We ran HSE06 on Bi1 Cs2 Sb1 Te4 [Pm] (1/1 SL) and found that its density is 5.713 g/cm³, its mean distance to the nearest neighbour is 3.279 Å, its lattice constant a is 7.889 Å, its lattice constant b is 4.555 Å, its lattice constant c is 9.330 Å and its β of the conventional cell is 106.4 °.
When Al1 Fe3 Ge2 [P4/mmm] is calculated with r2SCAN, the density is 8.177 g/cm³, the mean distance to the nearest neighbour is 2.435 Å, the lattice constant a is 2.849 Å, the lattice constant c is 8.499 Å and the mean distance from Ge to its 8 nearest neighbours is 2.448 Å.
When Pd3 Sc2 Sm1 [P4/mmm] is calculated with PBEsol, the density is 8.199 g/cm³, the mean distance to the nearest neighbour is 2.833 Å, the lattice constant a is 3.314 Å, the lattice constant c is 10.32 Å and the mean distance from Sm to its 14 nearest neighbours is 3.246 Å.
We ran PBEsol on ordered Ba0.5Sr0.5O4 [P2/m] (1/1 SL) and found that its density is 3.716 g/cm³, its mean distance to the nearest neighbour is 1.614 Å, its lattice constant a is 6.118 Å, its lattice constant b is 3.618 Å, its lattice constant c is 7.126 Å and its β of the conventional cell is 90.53 °.
We ran r2SCAN on Ag1 Sb1 [Pmma] and found that its density is 8.351 g/cm³, its mean distance to the nearest neighbour is 2.933 Å, its lattice constant a is 5.925 Å, its lattice constant b is 3.977 Å, its lattice constant c is 7.750 Å and its mean distance from Sb to its 12 nearest neighbours is 3.396 Å.
We ran r2SCAN on ordered Hf2CTe0.5Se0.5 [R3m] (1/1 SL) and found that its density is 11.77 g/cm³, its mean distance to the nearest neighbour is 2.441 Å, its lattice constant a is 3.459 Å, its lattice constant c is 38.59 Å, its mean distance from Se to its 6 nearest neighbours is 2.775 Å and its mean distance from Te to its 6 nearest neighbours is 2.929 Å.
When Ag1 Co4 Cu1 [P4/mmm] (1/1 SL) is calculated with PBEsol, the density is 9.671 g/cm³, the mean distance to the nearest neighbour is 2.414 Å, the lattice constant a is 2.599 Å, the lattice constant c is 10.35 Å, the mean distance from Ag to its 12 nearest neighbours is 2.687 Å and the mean distance from Cu to its 12 nearest neighbours is 2.534 Å.
When Co8 Ir1 Rh1 [P2/m] (1/1 SL) is calculated with PBEsol, the density is 11.38 g/cm³, the mean distance to the nearest neighbour is 2.440 Å, the lattice constant a is 6.137 Å, the lattice constant b is 2.542 Å, the lattice constant c is 7.427 Å and the β of the conventional cell is 105.0 °.
When Ba2 Bi1 N6 Sc1 [P4/mmm] (2/2 SL) is calculated with r2SCAN, the density is 6.289 g/cm³, the mean distance to the nearest neighbour is 2.332 Å, the lattice constant a is 4.334 Å, the lattice constant c is 17.23 Å, the mean distance from Bi to its 6 nearest neighbours is 2.172 Å and the mean distance from Sc to its 6 nearest neighbours is 2.154 Å.
We ran r2SCAN on Cu1 P2 Zr2 [P6_3/mmc] and found that its density is 6.207 g/cm³, its mean distance to the nearest neighbour is 2.437 Å, its lattice constant a is 3.800 Å, its lattice constant c is 13.18 Å and its mean distance from P to its 3 nearest neighbours is 2.397 Å.
We ran r2SCAN on Co4Rh [I4/m] and found that its density is 9.649 g/cm³, its mean distance to the nearest neighbour is 2.506 Å, its lattice constant a is 5.709 Å, its lattice constant c is 3.577 Å and its mean distance from Co to its 12 nearest neighbours is 2.543 Å.
We ran r2SCAN on MgAuB4 [P6/mmm] (1 + 1 superlattice) and found that its density is 7.351 g/cm³, its mean distance to the nearest neighbour is 2.033 Å, its lattice constant a is 3.077 Å and its mean distance from Mg to its 12 nearest neighbours is 2.447 Å.
When As5 P5 Sb2 [Pc] (2/2 SL) is calculated with PBEsol, the density is 5.172 g/cm³, the mean distance to the nearest neighbour is 2.409 Å, the lattice constant a is 5.541 Å, the lattice constant b is 7.448 Å, the lattice constant c is 13.00 Å and the β of the conventional cell is 112.3 °.
We ran HSE06 on Ag1 Au1 La2 O4 [P-1] (1/1 SL) and found that its density is 7.331 g/cm³, its mean distance to the nearest neighbour is 2.224 Å, its lattice constant a is 3.851 Å, its lattice constant b is 4.440 Å, its lattice constant c is 8.577 Å and its mean distance from Au to its 2 nearest neighbours is 2.020 Å.
When ordered Ba0.5Sr0.5AuSi [P-6m2] (3/3 SL) is calculated with r2SCAN, the density is 7.246 g/cm³, the mean distance to the nearest neighbour is 2.810 Å, the lattice constant a is 4.308 Å, the lattice constant c is 28.88 Å, the mean distance from Sr to its 12 nearest neighbours is 3.384 Å and the mean distance from Ba to its 12 nearest neighbours is 3.539 Å.
When Ba1 Fe1 O6 Ru1 Sr1 [F-43m] (1/1 SL) is calculated with HSE06 (remark: not the ground state), the density is 6.381 g/cm³, the mean distance to the nearest neighbour is 2.124 Å, the lattice constant a is 7.923 Å, the mean distance from Sr to its 12 nearest neighbours is 2.802 Å and the mean distance from Ba to its 12 nearest neighbours is 2.802 Å.
When ordered In0.5Ga0.5P0.5As0.25Sb0.25 [C2] (1/1 SL) is calculated with HSE06, the density is 5.127 g/cm³, the mean distance to the nearest neighbour is 2.475 Å, the lattice constant a is 8.282 Å, the lattice constant b is 11.80 Å, the lattice constant c is 5.867 Å and the β of the conventional cell is 134.8 °.
When ordered Zr0.5Ti0.5TaCo [Cmme] (2/2 SL) is calculated with r2SCAN, the density is 10.88 g/cm³, the mean distance to the nearest neighbour is 2.576 Å, the lattice constant a is 5.110 Å, the lattice constant b is 8.536 Å, the lattice constant c is 17.32 Å and the mean distance from Zr to its 15 nearest neighbours is 3.039 Å.
When Co1 Cr1 Si1 [P6_3/mmc] is calculated with PBEsol, the density is 6.957 g/cm³, the mean distance to the nearest neighbour is 2.339 Å, the lattice constant a is 3.958 Å, the lattice constant c is 4.893 Å and the mean distance from Si to its 11 nearest neighbours is 2.482 Å.
When O1 S1 Te2 U2 [P2_1/m] (2/2 SL) is calculated with PBEsol, the density is 9.831 g/cm³, the mean distance to the nearest neighbour is 2.665 Å, the lattice constant a is 7.816 Å, the lattice constant b is 3.953 Å, the lattice constant c is 8.559 Å and the β of the conventional cell is 95.38 °.
We ran r2SCAN on ordered Cd0.5Hg0.5Se [P4/nmm] (4/4 SL) and found that its density is 8.332 g/cm³, its mean distance to the nearest neighbour is 2.839 Å, its lattice constant a is 4.020 Å, its lattice constant c is 23.23 Å, its mean distance from Cd to its 6 nearest neighbours is 2.845 Å and its mean distance from Hg to its 6 nearest neighbours is 2.882 Å.
When ordered PbSe0.5S0.5 [P4/mmm] (3/3 SL) is calculated with PBEsol, the density is 8.053 g/cm³, the mean distance to the nearest neighbour is 2.964 Å, the lattice constant a is 4.249 Å, the lattice constant c is 18.00 Å, the mean distance from Se to its 6 nearest neighbours is 3.021 Å and the mean distance from S to its 6 nearest neighbours is 2.985 Å.
We ran r2SCAN on Mo4 Ta1 Ti1 [F-43m] and found that its density is 10.02 g/cm³, its mean distance to the nearest neighbour is 2.768 Å, its lattice constant a is 7.404 Å and its mean distance from Mo to its 6 nearest neighbours is 2.618 Å.
We ran r2SCAN on ordered Ba0.5Sr0.5NiS3 [P-3m1] (2/2 SL) and found that its density is 4.222 g/cm³, its mean distance to the nearest neighbour is 2.467 Å, its lattice constant a is 6.508 Å, its lattice constant c is 11.47 Å, its mean distance from Ba to its 12 nearest neighbours is 3.380 Å and its mean distance from Sr to its 12 nearest neighbours is 3.365 Å.